RhF6* dissociation to RhF5* + F* on CH3/Rh(111) with 6.0 CH3 species/nm², 1.01 nm² surface supercell by rev-vdW-DF2 (remark: the search may have missed a lower arrangement of the layer) -> stretched Rh-F bond length in the TS geometry (bond breaking) 2.66 angstrom, rigid-slab imaginary frequency at the first-order saddle point, given as a positive number 30 cm-1, net charge on the adsorbate at the saddle point (Bader partitioning) -1.85 e, ΔE_ZPE‡ for the forward reaction -0.02 eV